Calculated properties

AlCl2 on the (111) surface of molybdenum by rev-vdW-DF2 => shortest Al–Mo bond length between adsorbate and surface 2.66 Å, shortest Cl–Mo bond length between adsorbate and surface 2.48 Å, longest Al-Cl bond length in the adsorbate 2.37 Å
dehydrated amorphous SiO2 with strained, exposed Si sites and 1.4 free OH/nm², C atom (in CH3; bonded to 3 H, and to Si of the surface) of reacted AlMe3 (split into C2H6Al (on O) and CH3 (on Si)), adsorbed at a surface density of 0.69 × 10¹⁴ per cm² by r²SCAN+rVV10 (remark: one small patch, and a learned potential made the glass; the surface is metastable, as it has a lower form; other products may be lower) => C-H bond distance 1.09 Å, distance from adsorbate C to the bonded surface Si atom 1.84 Å, vertical position with respect to the top non-H surface atom prior to adsorption 0.0 Å
tetragonal perovskite BTO, Zn_{Ba} defect by DD-RSH-CAM (remark: the perfect host is probably unstable at 0 K; a further charge may be stable) => lowest stable charge state 0.00 e
the gas-phase reaction Sn(EtCp)2 → Sn(EtCp) + EtCp by PBE0-D3(BJ) (remark: not checked against measurements) => bond dissociation enthalpy (BDE) at 298 K 257.7 kJ mol⁻¹, reaction entropy ΔS_r (298 K, 1 bar) 205 J/(mol K)
substitutional Li on the Ti site in amorphous Ti42C17N41, avg. over sites by RPBE on r²SCAN geometries (remark: not checked against measurements; a learned potential made the glass) => substitution energy relative to bulk Li and bulk Ti 1.88 eV
amorphous InGaZnO_x (In/Ga/Zn molar ratio 1/3/2), O atom (bonded to 1 In and 3 Zn at 2.02 to 2.04 Å), pristine, quenched model 7 by HSE06 on r²SCAN geometries (remark: such values missed their lab check; a learned potential made the glass) => ¹⁷O QCC (C_Q) -2.54 MHz
aluminum nitride (AlN), C_{N}-Si_{Al} pair, most stable geometry for each charge state by hybrid DFT (HSE06) (remark: not checked against measurements) => lowest eigenvalue of the elastic dipole tensor in charge state +1, with the Fermi level at the VBM (positive for lattice expansion) -1.9 eV, middle eigenvalue of the elastic dipole tensor, charge state +1, E_F at the valence band maximum (positive for lattice expansion) -1.4 eV, maximum principal elastic dipole, charge +1, E_F − E_VBM = 0 (positive for expansion) 4.5 eV
a-HfO2 (6.7 OH/nm²), Hf(NO3)4 adsorbed, 1.19 nm² slab cell, gas phase at 10 Pa by transition-state theory on r²SCAN+rVV10 (remark: not checked against measurements; a lower, reacted state exists; one patch of a glass that a learned potential made) => common logarithm of the fraction of sites occupied by the intact molecule at equilibrium at 250 °C, disregarding reactions 0.0
CCHC adsorbed on Rh(111) precovered with 4.0 C per nm², 1.01 nm² cell by rev-vdW-DF2 (remark: the layer rearranges into a higher form than its reference, and a lower one may exist) => shortest C–Rh bond length between adsorbate and surface 1.94 Å, intra-adsorbate C–C bond length 1.44 Å, C–H bond distance in the adsorbate 1.09 Å
beta-silicon nitride (P63/m), Si_{N}-O_{i} pair, S = 1/2 center of charge 0 and roughly C1 symmetry, on the N site coordinated by 3 Si at 1.74 Å on average by PBEsol on HSE06 geometries (remark: this charge is never the stable one) => summed spin population Σρ(N) 0.25 electrons, summed spin population Σρ(O) 0.05 electrons, summed spin population Σρ(Si) 0.70 electrons
clean TiN(100) surface, surface Ti atom (bonded to 5 N, and to F of the adsorbate; 0.1 Å below the adsorbate-free surface's top heavy atom; one of 2 alike) beside intact adsorbed CF3COOH, adsorbed at a surface density of 0.86 × 10¹⁴ per cm² by PBEsol ΔSCF on r²SCAN+rVV10 geometries (remark: its lab check passed, but had no case like this; its calibration, in a metal, may not carry over; at best metastable, as a reacted form is lower) => Ti 2p3/2 core-electron binding energy (CEBE) from E_F on a scale anchored to one measured line 454.73 eV
CH3C(CH2)CH3 adsorbed on Al-terminated RuAl(100) precovered with 1.9 tmm per nm², 1.07 nm² cell, tmm: trimethylenemethane by rev-vdW-DF2 => shortest C–Al bond length between adsorbate and surface 2.03 Å, longest carbon-carbon bond length in the adsorbate 1.56 Å
acetic acid adsorbed on bare CoSi2(111), ending in a Si-Co-Si trilayer, coverage 0.91 × 10¹⁴ cm⁻², molecular state by rev-vdW-DF2 (remark: at best metastable, as a reacted form is lower in r2SCAN+rVV10) => shortest bond from adsorbate O to surface Si 1.84 Å
InGaZnO4 (amorphous, low density, 5.53 g/cm³), O atom (bonded to 4 Zn; 3.17 Å from the defect) at an O vacancy holding two H (charge +2; as one H on metal and a hydroxyl; the missing O was bonded to 4 In; nearest metals In at 2.3 Å, In at 2.3 Å, In at 2.3 Å, In at 2.6 Å and Ga at 3.6 Å) by DFT (r2SCAN) (remark: not checked against measurements; a learned potential made the glass; without the cell's charged background, about 0.2 eV higher per unit of positive charge; with the core hole its sign may differ) => O 1s BE shift (initial state only) vs. mean O BE of the defect-free film -0.10 eV, defect-induced initial-state shift in the O 1s binding energy of the same atom 0.01 eV
antiparallel bilayer of SnS2 on ZrS2 in AbC CbA stacking, atomic planes listed from the bottom, A/B/C for anions, layers strained to share one in-plane unit cell by rev-vdW-DF2 (remark: not checked against measurements; sensitive to the choice of valence shells) => E_tot − E_tot(AbC AcB stacking) 75.54 meV per unit cell, interlayer distance between facing atomic planes 3.539 Å
adsorbed TiCl4 on clean NiO(100), coverage 0.73 × 10¹⁴ cm⁻², molecular state by r²SCAN+rVV10 (remark: no Hubbard U) => shortest bond from adsorbate Cl to surface Ni 2.42 Å, shortest bond from adsorbate Ti to surface O 1.79 Å, largest-magnitude change in Ti-Cl bond length on adsorption (signed) 0.158 Å
single Sn atom on suspended single-layer 1T-TiS2 with one V_S in the top face by r²SCAN+rVV10 (remark: this method missed its lab check) => E_ads at the most favorable site, referenced to the isolated atom, positive for binding 3.21 eV, transition-state energy for penetration relative to the free atom 0.08 eV, energy of the Sn atom at its global minimum site, bulk Sn as reference 0.18 eV, formation energy of the pass-through transition state, referenced to bulk Sn 3.47 eV, energy of the lowest-energy site referenced to the adatom on the pristine sheet 0.24 eV, energy difference between the penetration transition state and an adatom on the pristine sheet, positive if the transition state is higher 3.52 eV
amorphous InGaZnO_x (In/Ga/Zn molar ratio 1/1/4), Ga atom (bonded to 4 O; 3.89 Å from the defect) at interstitial H (charge -1; as a hydroxyl; nearest metals Zn at 2.2 Å, Zn at 2.3 Å, In at 2.5 Å, Zn at 2.7 Å and Zn at 2.9 Å) by DFT (r2SCAN) (remark: such values missed their lab check; a learned potential made the glass; metals trap two of the electrons, and in HSE06 such forms are almost never as stable as charge +1; includes a lasting rearrangement of the glass) => ⁷¹Ga quadrupolar coupling constant C_Q 14.6 MHz, quadrupolar asymmetry parameter η_Q 0.87
W at the (11-21)[1-100] symmetric tilt grain boundary in hcp Ru, substituting for Ru 0.7 Å from the boundary plane, one solute atom per 0.84 nm² by DFT (r2SCAN) (remark: this method missed its lab check) => segregation energy ΔE_seg from a bulk Ru substitutional site (negative if bound) -0.15 eV
Hf-substituted perovskite SrTiO3 (1 Hf on Ti sites per 4 formula units), epitaxial (110) film, 0% misfit strain, single-domain P1 phase, pseudocubic frame with a ≤ b, at 0 K and constant strain by DFT (LDA) (remark: the same calculation in r2SCAN+rVV10 missed its lab check; for one orientation of the dopants; seems to include a switch that may be irreversible; the cell is polar, so this may be a frozen ferroelectric's response; r2SCAN+rVV10 missed a lab check of how strain shifts anatase's soft mode; omits the quantum motion that keeps real SrTiO3 non-polar) => induced polarization along the film normal at E = 1 MV/cm (softer bias polarity) 27.89 μC/cm2, dielectric energy storage density under 1 MV/cm perpendicular to the film for the softer field sign 3.93 J/cm³
diamond cubic Si (Fd-3m), Al on Si's site next to interstitial Fe, charge 0, spin 3/2, about Cs symmetry, nucleus: Si with 4 Si at 2.36 to 2.42 Å and 1 Fe at 2.72 Å, 2.72 Å from the atom with the most spin, mean of 2 alike by PBEsol on HSE06 geometries (remark: the isotropic part lacks core polarization) => Fermi-contact hyperfine coupling a for silicon-29 -5.45 MHz, ²⁹Si dipolar hyperfine coupling T (A∥ = a_iso + 2T) -1.20 MHz
reaction Ti(N(CH3)2)* + H* → Ti* + HN(CH3)2* on Si-terminated C54-TiSi2(111) by r²SCAN+rVV10//rev-vdW-DF2 (remark: this method puts whole depositions too far uphill) => ΔE_rxn (species adsorbed separately) 0.62 eV
ZnO (P63mc) at a doping level of 2.6×10²¹ cm⁻³ (6.25% substitution of Zn by Al), periodically repeated neutral dopants, lattice constants fixed at the undoped r2SCAN values, no SOC by HSE06 on r²SCAN geometries (remark: this method missed its lab check) => computed shift in band-gap energy when the undoped host is given as many electrons, balanced by a uniform positive background charge -0.273 eV, optical gap widening in a charged cell of the undoped host with as many extra electrons and a uniform positive background 1.819 eV, electron optical effective mass (undoped host, same electron concentration, jellium background) 0.531 m_0, bare plasma frequency ω_p of the dopant-free host with equally many electrons in jellium 2.62 eV
Ba-substituted perovskite SrTiO3 (3 Ba on Sr sites per 4 formula units), lowest arrangement found, (001) film clamped to the lattice of SrMoO3, space group Pm, pseudocubic axes a ≤ b by DFT (PBEsol) (remark: not checked against measurements; for one orientation of the dopants; the cell is polar, so this may be a frozen ferroelectric's response; omits the quantum motion that keeps real SrTiO3 non-polar; includes local shifts around the defects) => polarization estimated from nominal ionic charges 20.5 μC/cm2
amorphous InGaZnO_x (In/Ga/Zn molar ratio 4/1/1), O atom (bonded to 1 In, 2 Ga and 1 Zn at 1.87 to 2.23 Å), pristine, quenched model 1 by LAK on r²SCAN geometries (remark: such values missed their lab check; a learned potential made the glass) => ¹⁷O QCC (C_Q) 3.07 MHz
TiSi(210) surface reaction SiBrCl* → SiCl* + Br* (Si-terminated slab, cell edges b < c < a) by harmonic transition-state theory on RPBE//rev-vdW-DF2 => base-10 logarithm of the forward reaction rate constant in s⁻¹ at 200 °C 11.2, base-10 logarithm of the forward reaction rate constant in s⁻¹ at 300 °C 11.5, base-10 logarithm of the forward reaction rate constant in s⁻¹ at 400 °C 11.7, log10 k_b (s⁻¹ per site, unit coverages) at 300 °C 11.1
the gas-phase dissociative ionization e⁻ + Co(CO)2(NO)(PH3) → Co(CO)2(NO)⁺ + PH3 + 2 e⁻ by r²SCAN-D4//ωB97X-D3(BJ) (remark: not checked against measurements) => E_th (thermochemical, 0 K) 9.68 eV
the gas-phase dissociative electron attachment e⁻ + B(NH3) → B⁻ + NH3 by CCSD(T)//ωB97X-D3(BJ) (remark: not checked against measurements; the neutral has a lower form) => E_th (thermochemical, 0 K) 0.23 eV
amorphous Al2O3 with 7.2 OH per nm², reaction MoF6 → MoF5* + F* at a full inhibitor layer of ethanol (bound by EtOH + OH* → C2H5O* + H2O; 5.4 per nm²), less one molecule per cell,, 1.11 nm² cell, gas at 10 Pa by transition-state theory on rev-vdW-DF2//r²SCAN+rVV10 (remark: not checked against measurements; one patch of a glass that a learned potential made; the slab has a lower form; with estimated vibrations) => log k (base 10, k in s⁻¹) for the surface reaction from the adsorbed state at 400 °C 1.9
B4Nb3 (Immm), r2SCAN-optimized geometry with lattice parameters a < b < c by LAK + Boltzmann transport with a constant mean free path (remark: the same calculation in r2SCAN missed its lab check) => low-field Hall coefficient R_0 for H ∥ a at T = 295 K -2.68 ×10⁻¹⁰ m³/C, ordinary Hall coefficient for B ∥ b and ω_cτ ≪ 1 at 295 K (R_H < 0 for electrons) -0.137 ×10⁻¹⁰ m³/C, R_H (ordinary, B → 0, B ∥ c, T = 295 K, negative if electron-like) -1.40 ×10⁻¹⁰ m³/C, ordinary Hall coefficient R_0 in the weak-field limit at 295 K, averaged over directions (negative for electron-like carriers) -1.40 ×10⁻¹⁰ m³/C
CH3NCH2(ads) → CH2NCH2(ads) + H(ads) on Si-terminated NiSi2(111) by harmonic transition-state theory on r²SCAN+rVV10//rev-vdW-DF2 (remark: the same calculation in rev-vdW-DF2 missed its lab check on barriers) => base-10 logarithm of the forward reaction rate constant in s⁻¹ at 200 °C 5.1, base-10 logarithm of the forward reaction rate constant in s⁻¹ at 300 °C 6.3, base-10 logarithm of the forward reaction rate constant in s⁻¹ at 400 °C 7.2, log10 k_b (s⁻¹ per site, unit coverages) at 300 °C 6.5, log10 of the reaction probability per incident gas molecule at 300 °C 0.0
zinc-blende BP (F-43m), interstitial O, neutral by hybrid DFT (HSE06) (remark: from a small supercell, whose images affect the defect strongly) => 2nd shortest O-P interatomic distance around O 2.39 Å, bond-stretching force constant between oxygen and its 2nd closest phosphorus atom 4.3 eV/Å², O–P distance (3rd nearest P atom) 2.52 Å, O–P bond-stretching force constant k (3rd closest P atom) 4.1 eV/Å²